DFT results

ordered Cs0.2K0.2Na0.6H (space group Cm) | PET-MAD-S 1.6 (machine-learned potential) (remark: doubtful: the cell and its end members may not have kept one structure) | mixing enthalpy with respect to C2/m CsK4H5 and C2/m CsNa4H5: 18.08 meV per atom